compound, space group, system, method, remark, electron effective mass m* [m0]
Sn5MgO6, P4mm, +1.5% biaxial strain in the (001) plane, SCAN, -, 0.37
PbCd3Se4, Cm, -, PW91, "doubtful: the k-points may have missed a band edge, or a crossing of bands", 0.33